Simulation summary

low-density a-InGaZnO₄ (ρ = 5.24 g/cm³), nearest metal to an H on metal at an O vacancy holding two H (charge +2) / HSE06 ΔSCF on r2SCAN geometries (remark: not checked against measurements; a learned potential made the glass; without the cell's charged background, about 0.2 eV higher per unit of positive charge; some sites include a lasting rearrangement of the glass) / core-level Ga 2p binding-energy shift (relative to its element's mean in the defect-free film, mean over 6 sites where that is Ga): 0.33 eV / core-level Ga 2p binding-energy shift (relative to its element's mean in the defect-free film, lowest of 6 sites where that is Ga): 0.16 eV / core-level Ga 2p binding-energy shift (relative to its element's mean in the defect-free film, highest of 6 sites where that is Ga): 0.46 eV